tetragonal Zr₂CN (space group P4/mmm), uniaxial strain ∥ [001]: -3% by DFT-PBE (remark: without LO-TO splitting) → ω_max(Γ) 583 1/cm